r²SCAN gives Ba3SrIn (space group Pmma, #51) a Fermi-level density of states of 0.59 per eV per atom.